crystal	space group	theory	calculated band gap [eV]
K2LiNbO4	Cmc2_1, no. 36	HSE06 hybrid DFT	5.43